Calculated properties

formula	theory	remark	result
tetragonal HfH2(101)/orthorhombic Ca3VN3(010) stack	r2SCAN+rVV10 with HSE06 band edges	this method failed a lab check: a barrier's change between two metals on one substrate	electron barrier 0.383 eV; hole barrier 1.52 eV
α-Ti3SiC2(0001)/X1-La2SiO5(010) stack	r2SCAN+rVV10 with HSE06 band edges	this method failed a lab check: a barrier's change between two metals on one substrate	electron barrier 1.19 eV; hole barrier 5.05 eV
Ni(111)/Na2O(111)	r2SCAN+rVV10 with HSE06 band edges	-	electron barrier 2.52 eV
fcc Au(100)/sulvanite-type Cu3TaTe4(110) stack, coincidence cell 4	r2SCAN+rVV10 with HSE06 band edges	this method failed a lab check: a barrier's change between two metals on one substrate	electron barrier 0.971 eV; hole barrier 0.662 eV